| compound | symmetry | theory | result |
|---|---|---|---|
| K2MgP2S6 | P21/c | r2SCAN+rVV10 shifted to the HSE06 gap | principal refractive index at 589 nm (axis nearly normal to the ab plane) 2.04; refractive index along the b axis at 589 nm 2.16; refractive index at 589 nm in a direction 8° from the a axis 2.24 |
| AgBiO2 (silver bismuth oxide) | #11 | r2SCAN+rVV10 shifted to the HSE06 gap | refractive index n for 589 nm light polarised at 11° to the c axis 2.48; refractive index at 589 nm in a direction 22° from the a axis 2.56; refractive index along the b axis at 589 nm 2.65 |
| Ti2V2O7 (titanium vanadium oxide) | #1 | r2SCAN+U shifted to the HSE06 gap | n(589 nm) at 47° from the b axis 2.19; refractive index at 589 nm in a direction 44° from the a axis 2.45; refractive index n for 589 nm light polarised at 31° to the c axis 4.34 |
| SrAu2O4 | I41/a | r2SCAN shifted to the HSE06 gap | ordinary refractive index at 589 nm 2.34; refractive index along the c axis at 589 nm 2.59 |
| LiTlMoO4 | Cm | r2SCAN shifted to the HSE06 gap | refractive index n for 589 nm light polarised at 16° to the c axis 1.97; refractive index at 589 nm in a direction 17° from the a axis 1.98; refractive index along the b axis at 589 nm 1.98 |
| Li2LaAlO4 (lithium lanthanum aluminum oxide) | #121 | r2SCAN shifted to the HSE06 gap | ordinary refractive index at 589 nm 1.83; refractive index along the c axis at 589 nm 1.86 |
| Tl4NpS4 (thallium neptunium sulfide) | #12 | r2SCAN+rVV10 shifted to the HSE06 gap | refractive index along the b axis at 589 nm 3.16; refractive index n for 589 nm light polarised at 22° to the c axis 3.19; refractive index at 589 nm in a direction 54° from the a axis 3.23 |
| CsRbSbF5 | #63 | r2SCAN shifted to the HSE06 gap | refractive index along the a axis at 589 nm 1.61; refractive index along the b axis at 589 nm 1.55; refractive index along the c axis at 589 nm 1.60 |
| Na3Li(NO3)4 | R32 | r2SCAN shifted to the HSE06 gap | ordinary refractive index at 589 nm 1.69; refractive index along the c axis at 589 nm 1.36 |
| Sr6La4Zn3Ru2O20 | #1 | r2SCAN shifted to the HSE06 gap | n(589 nm) at 29° from the b axis 2.24; refractive index at 589 nm in a direction 9° from the a axis 2.27; refractive index n for 589 nm light polarised at 24° to the c axis 2.29 |
| barium orthothiosilicate | #11 | r2SCAN+rVV10 shifted to the HSE06 gap | refractive index along the b axis at 589 nm 2.23; refractive index at 589 nm in a direction 33° from the a axis 2.23; refractive index n for 589 nm light polarised at 14° to the c axis 2.27 |
| PdS6Br2 | #2 | r2SCAN+rVV10 shifted to the HSE06 gap | refractive index at 589 nm in a direction 11° from the a axis 2.36; refractive index n for 589 nm light polarised at 36° to the c axis 2.83; refractive index n for 589 nm light polarised at 58° to the c axis 3.04 |
| RbBBr4 | #31 | r2SCAN+rVV10 shifted to the HSE06 gap | refractive index along the a axis at 589 nm 1.74; refractive index along the b axis at 589 nm 1.75; refractive index along the c axis at 589 nm 1.76 |
| K2TlInCl6 (potassium thallium indium chloride) | #146 | r2SCAN+rVV10 shifted to the HSE06 gap | ordinary refractive index at 589 nm 1.80; refractive index along the c axis at 589 nm 1.78 |
| CsBa2Co2F11 | I-4m2 | r2SCAN+U shifted to the HSE06 gap | ordinary refractive index at 589 nm 1.56; refractive index along the c axis at 589 nm 1.55 |
| LiGeVTe3 | #11 | r2SCAN+rVV10 shifted to the HSE06 gap | refractive index along the b axis at 589 nm 4.11; refractive index n for 589 nm light polarised at 18° to the c axis 3.95; refractive index at 589 nm in a direction 28° from the a axis 4.05 |